Computed values

| Crystal | Functional | Result |
|---|---|---|
| In adatom on Ni(100) | RPBE | distance to the closest Ni atom at the energetically most favorable site 2.72 Å; height above the topmost atom of the clean surface at the most stable adsorption site 2.06 Å; q_Bader at the most stable adsorption site 0.35 e; adatom spin moment magnitude (Hirshfeld) at the preferred adsorption site 0.08 Bohr magnetons |
| Ge monomer on bare NiAl(110) | r²SCAN+rVV10 | d_min(adatom–Ni) at the saddle point of the lowest-energy hopping path 2.24 Å; transition-state height above the clean surface's topmost atom, for the lowest-barrier hop 1.91 Å; Bader charge at the saddle point for the most favorable hop -0.13 e; magnitude of the Hirshfeld atomic spin population N↑ − N↓ of the adatom at the easiest hop's saddle point 0.00 Bohr magnetons |